| compound | case | method | remark | result |
|---|---|---|---|---|
| gas-phase electron-impact dissociative ionization SnFI$_3$ + e⁻ → I⁺ + SnFI$_2$ + 2e⁻ | - | PBE0-D3(BJ)//ωB97X-D3(BJ) | not checked against measurements | thermochemical threshold at 0 K 12.67 eV |
| gaseous Ti(CH2SiMe3)Cl3 | name: trichloro(trimethylsilylmethyl)titanium | binary-encounter-Bethe (BEB) theory on Hartree-Fock orbitals with an ωB97M-V threshold | not checked against measurements; Hartree-Fock's electronic state may differ from DFT's | 10 eV total electron ionisation (EI) cross-section 0.00176 Å²; 12 eV total electron ionisation (EI) cross-section 0.240 Å²; 15 eV total electron ionisation (EI) cross-section 2.28 Å²; 20 eV total electron ionisation (EI) cross-section 8.57 Å²; 30 eV total electron ionisation (EI) cross-section 17.2 Å²; 50 eV total electron ionisation (EI) cross-section 24.3 Å² |
| In-Ga-Zn oxide (amorphous, 1:2:1 metal atomic ratio) | H atom (no metal; nearest O at 2.42 and 2.93 Å; H at 0.748 Å) at an O vacancy holding two H (charge +1; as H2; the missing O was bonded to 1 In, 1 Ga and 1 Zn; nearest metals Ga at 2.0 Å, Zn at 2.0 Å, In at 2.9 Å, Ga at 3.1 Å and Ga at 3.2 Å) | LAK on r2SCAN geometries | a learned potential made the glass; this form is never the stable one in HSE06 | s-channel spin population in the atom's projector augmented-wave sphere 0.001 electrons |
| amorphous InGaZnO4 | O atom (bonded to 1 In, 1 Ga and 2 Zn; 2.96 Å from the defect) at an O vacancy holding one H (charge +1; as H on metal; the missing O was bonded to 3 In and 1 Zn; nearest metals Zn at 1.8 Å, In at 2.2 Å, In at 2.3 Å, In at 2.5 Å and Zn at 3.0 Å) | HSE06 on r2SCAN geometries | such values missed their lab check; a learned potential made the glass | C_Q(¹⁷O) 4.25 MHz |
| adsorbed Ta(NH)I$_2$ species on the N-terminated (10-11) facet of ε-phase TaN | - | rev-vdW-DF2 | - | Bader charge on the adsorbate (net) -0.58 e; change in work function due to adsorption of one adsorbate per 1.12 nm² 0.00 eV; highest harmonic wavenumber of the adsorbate 3305 cm^-1 |
| cubic (B1) Al$_{0.67}$Sc$_{0.33}$N with 4.17% cation-site Mg and 4.17% anion-site O substitution | zero stress, one Al$_{30}$Sc$_{16}$Mg$_2$N$_{46}$O$_2$ special quasirandom structure (SQS) | r2SCAN+rVV10 | the same calculation in HSE06 missed its lab check | calculated bandgap (counting any defect levels) 1.8 eV |
| Ir(cyclo[C(CH2)CHCHCHCH])(chd) adsorbed on Ir(111) | chd: 1,3-cyclohexadiene | optB88-vdW//rev-vdW-DF2 | the same calculation in rev-vdW-DF2 missed its lab check | E$_{form}$ (ref. Ir(s), CH$_4$(g), H$_2$(g)) 10.17 eV |
| hydroxylated (-111) surface of monoclinic ZrO$_2$, with 4.5 bridging OH groups per nm² | H2O adsorbed on a full inhibitor layer of butylphosphonic acid (bound by BuPO3H2 + OH* → PC4H10O3* + H2O; 4.5 per nm²), 1.33 nm² of surface per supercell | r2SCAN+rVV10 | this method missed its lab check on layers' densities and losses; the reference surface relaxed to a lower form | adsorption energy of the intact molecule, negative when bound -0.43 eV |